Fe2PtGe (space group P4/mmm) | r²SCAN | sizes of spin moments (with spin-orbit coupling, Fe) 2.97 μB | net spin moment (with spin-orbit coupling) 5.76 μB per formula unit
TiTaMn (space group Imma) | r²SCAN | sizes of spin moments (with spin-orbit coupling, Ti) 0.72 μB | sizes of spin moments (with spin-orbit coupling, Ta) 0.31 μB | sizes of spin moments (with spin-orbit coupling, Mn) 2.01 μB | net spin moment (with spin-orbit coupling) 0.50 μB per formula unit
Ni5IrCu2 (space group Immm) | r²SCAN | sizes of spin moments (with spin-orbit coupling, Ni) 0.65 μB | sizes of spin moments (with spin-orbit coupling, Ir) 0.57 μB | net spin moment (with spin-orbit coupling) 3.61 μB per formula unit
Li2MnI4 (space group I-42m) | r2SCAN+U+rVV10 | sizes of spin moments (with spin-orbit coupling, Mn) 4.51 μB
Li2Cu2NpTe4 (space group C2/m) | r2SCAN+rVV10 | sizes of spin moments (with spin-orbit coupling, Np) 3.38 μB | net spin moment (with spin-orbit coupling) 3.18 μB per formula unit
K2CaNpF8 (space group I-4m2) | r²SCAN | sizes of spin moments (with spin-orbit coupling, Np) 2.53 μB | net spin moment (with spin-orbit coupling) 2.88 μB per formula unit
KTl2UTe4 (space group P2/m) | r2SCAN+rVV10 | sizes of spin moments (with spin-orbit coupling, U) 1.89 μB | net spin moment (with spin-orbit coupling) 1.75 μB per formula unit
FrZnCrF6 (space group Imma) | r2SCAN+U | sizes of spin moments (with spin-orbit coupling, Cr) 2.39 μB
FeNiPt (space group C2) | r²SCAN | sizes of spin moments (with spin-orbit coupling, Fe) 3.22 μB | sizes of spin moments (with spin-orbit coupling, Ni) 0.75 μB | sizes of spin moments (with spin-orbit coupling, Pt) 0.35 μB | net spin moment (with spin-orbit coupling) 4.11 μB per formula unit
NaNpF4 (space group I41/amd) | r2SCAN+U | sizes of spin moments (with spin-orbit coupling, Np) 3.40 μB
SrEu2SbI3 (space group P4/mmm) | r2SCAN+rVV10 | sizes of spin moments (with spin-orbit coupling, Eu) 6.89 μB | net spin moment (with spin-orbit coupling) 13.95 μB per formula unit
Mn2CrTe6 (space group P-31m) | r2SCAN+rVV10 | sizes of spin moments (with spin-orbit coupling, Mn) 3.60 μB | sizes of spin moments (with spin-orbit coupling, Cr) 3.12 μB | sizes of spin moments (with spin-orbit coupling, Te) 0.16 μB
Ce2PuN4 (space group Pbam) | r²SCAN | sizes of spin moments (with spin-orbit coupling, Ce) 0.18 μB | sizes of spin moments (with spin-orbit coupling, Pu) 3.23 μB | net spin moment (with spin-orbit coupling) 3.80 μB per formula unit
V2IrPd (space group Pmmn) | r²SCAN | sizes of spin moments (with spin-orbit coupling, V) 1.22 μB
CoRh6Ir (space group P4/mmm) | r²SCAN | sizes of spin moments (with spin-orbit coupling, Co) 2.17 μB
ZnCm2TiO6 (space group P21/c) | r²SCAN | sizes of spin moments (with spin-orbit coupling, Cm) 6.19 μB
CsAuAmSe3 (space group Cmcm) | r2SCAN+rVV10 | sizes of spin moments (with spin-orbit coupling, Au) 0.16 μB | sizes of spin moments (with spin-orbit coupling, Am) 5.55 μB | sizes of spin moments (with spin-orbit coupling, Se) 0.18 μB
Fr2VAs2 (space group Ibam) | r2SCAN+rVV10 | sizes of spin moments (with spin-orbit coupling, V) 1.36 μB | sizes of spin moments (with spin-orbit coupling, As) 0.15 μB
CsPuMo2O8 (space group P-3m1) | r²SCAN | sizes of spin moments (with spin-orbit coupling, Pu) 4.16 μB | net spin moment (with spin-orbit coupling) 4.85 μB per formula unit
Na2InUBr8 (space group P2/m) | r2SCAN+U | sizes of spin moments (with spin-orbit coupling, U) 2.65 μB | net spin moment (with spin-orbit coupling) 2.90 μB per formula unit
Li2MnNpO6 (space group P1) | r2SCAN+U | sizes of spin moments (with spin-orbit coupling, Mn) 3.29 μB | sizes of spin moments (with spin-orbit coupling, Np) 0.18 μB | net spin moment (with spin-orbit coupling) 3.99 μB per formula unit
Pb2EuSbO6 (space group R-3) | r²SCAN | sizes of spin moments (with spin-orbit coupling, Eu) 5.92 μB | net spin moment (with spin-orbit coupling) 5.98 μB per formula unit
Li2MnWO6 (space group R3) | r2SCAN+U | sizes of spin moments (with spin-orbit coupling, Mn) 2.53 μB
Fr4MnSb2Cl12 (space group R-3m) | r2SCAN+U+rVV10 | sizes of spin moments (with spin-orbit coupling, Mn) 4.45 μB